Computed values

We ran r²SCAN+rVV10 on the (100) LaVNiP₂ surface (space group I4̄m2) (7.6 Å film) and found that its E_vac − E_CBM is 3.9 eV.
We ran r²SCAN+rVV10+SOC on a sheet of InSbTe3 (space group Pnma) (2 layers) and found that its E_vac − E_CBM is 4.4 eV.
When a (100) film of Na3H2I (about 9 Å thick (on the ordered crystal's own axes)) is calculated with r2SCAN, the E_vac − E_CBM is 0.9 eV.
When the (010) ordered AlAs₀.₆Sb₀.₄ surface (space group Cm) (8.3 Å film) is calculated with HSEsol, the E_vac − E_CBM is 4.1 eV.
When the (100) ordered Cd₀.₅Zn₀.₅S surface (space group Pmn2₁) (7.9 Å film) is calculated with MGGAC, the E_vac − E_CBM is 3.6 eV.
We ran HSE06 on the (010) Rb₂LiVS₄ surface (space group Fddd) (9.8 Å film) and found that its E_vac − E_CBM is 3.7 eV.
We ran LDA on the (0001) NiSe surface (space group P6₃/m) (3.7 Å film) and found that its E_vac − E_CBM is 5.0 eV.
We ran PBEsol on the (100) HgS surface (space group Pmn2₁) (3.8 Å film) and found that its E_vac − E_CBM is 4.2 eV.
When the (101̄1) BaBi₂O₆ surface (space group P3̄1m) (3.7 Å film) is calculated with r2SCAN, the E_vac − E_CBM is 5.1 eV.
When the (010) Sr₂GeNAs surface (space group P2₁/m) (5.9 Å film) is calculated with r2SCAN, the E_vac − E_CBM is 2.5 eV.
When the (101̄0) In₅AlAs₆ surface (space group P31m) (12.7 Å film) is calculated with PBEsol, the E_vac − E_CBM is 4.1 eV.
We ran HISS on the (100) surface of CdZn2S3 (space group Imm2) (5.8 Å film) and found that its E_vac − E_CBM is 3.3 eV.
When the (100) ScAlO₃ perovskite surface (5.2 Å film) is calculated with r²SCAN+D3(BJ), the E_vac − E_CBM is 2.5 eV.
We ran HSE06 on the (11-20) surface of CaMg2PBi (space group P3m1) (6.7 Å film) and found that its E_vac − E_CBM is 3.5 eV.
When the (010) MgTe₂ surface (space group Pnnm) (7.0 Å film) is calculated with LDA, the E_vac − E_CBM is 4.3 eV.
We ran AM05 on the (010) surface of Hg2Zn3S2Te3 (space group Imm2) (8.5 Å film) and found that its E_vac − E_CBM is 3.9 eV.